Simulation summary

With r²SCAN ΔSCF on r²SCAN+rVV10 geometries, we obtain for a Si atom (in I3Si; bonded to 3 I, and to O of the surface) of reacted SiI4 (split into I3Si (on Al and O) and I (on Al)) on bare, unpassivated (0001) surface of the α polymorph of Al$_{2}$O$_{3}$ (0.73 nm⁻² coverage) (remark: its lab check passed, but had no case like this; other products may be lower) a Si 2p3/2 BE (vs. E$_{vac}$ of the adsorbate-free surface, one-point calibration to experiment) of 107.84 eV.